Calculated properties

- dissociative electron attachment to gas-phase MoCl5(AsH3) yielding MoCl4(AsH3)⁻ + Cl: PBE0-D3(BJ)//ωB97X-D3(BJ) (remark: not checked against measurements) thermochemical threshold energy at 0 K -0.91 eV